DFT results

r2SCAN+rVV10//rev-vdW-DF2 run on reaction Mo(CH2CHCH2)Cp(CO)2* → Mo(CH2CHCH2)Cp(CO)* + CO* on Mo(110) precovered with 11.4 H per nm², cell cross-section 1.75 nm^2 (remark: the same calculation in rev-vdW-DF2 missed its lab check on clean surfaces' barriers; the barrier may be far too high, as the top wasn't joined to the reactant; no saddle, as the path falls straight to the products) finished: maximum energy along the proposed reaction path, relative to the gas-phase reactant = -3.25 eV
optB88-vdW//rev-vdW-DF2 run on the reaction Al(CH3CH(CH2)CH3)3* → Al(CH3CH(CH2)CH3)2* + CH3CH(CH2)CH3* on Al/Ni-terminated NiAl(110) precovered with 7.3 CO per nm², 1.64 nm² cell (remark: the same calculation in rev-vdW-DF2 missed its lab check on clean surfaces' barriers; the barrier may be far too high, as the top wasn't joined to the reactant; any barrier to entering the layer is left out; no saddle, as the path falls straight to the products) finished: maximum energy along the proposed reaction path, relative to the gas-phase reactant = -0.30 eV
r2SCAN+rVV10//rev-vdW-DF2 run on elementary step Co(CO)3(NO)* → Co(CO)2(NO)* + CO* on CoSi(100) (Co/Si termination) precovered with 12.8 H per nm², cell cross-section 1.17 nm^2 (remark: the same calculation in rev-vdW-DF2 missed its lab check on clean surfaces' barriers; the layer rearranges into a higher form than its reference, and a lower one may exist; the barrier may be far too high, as the top wasn't joined to the reactant; no saddle, as the path falls straight to the products; the slab's lower magnetic state isn't used) finished: maximum energy along the proposed reaction path, relative to the gas-phase reactant = -0.86 eV